{"formula": "amorphous-phase Ga2O3", "case": "O atom (bonded to 3 Ga; 3.15 Å from the defect) at an O vacancy (charge +2; the missing O was bonded to 3 Ga; nearest metals Ga at 2.1 Å, Ga at 2.4 Å, Ga at 3.0 Å, Ga at 3.2 Å and Ga at 3.5 Å)", "xc": "LAK on r2SCAN geometries", "remark": "such values missed their lab check; a learned potential made the glass; the structure isn't a minimum in HSE06; includes a lasting rearrangement of the glass", "¹⁷O NMR quadrupolar coupling parameter C_Q [MHz]": 5.15}
{"formula": "gaseous SiOClBr", "case": "name: bromochlorooxosilicon", "xc": "r2SCAN-D4//ωB97X-D3(BJ)", "remark": "not checked against measurements", "vertical EA [eV]": 0.54, "electron affinity (adiabatic) [eV]": 2.04, "vertical detachment energy (VDE) of the anion [eV]": 3.17}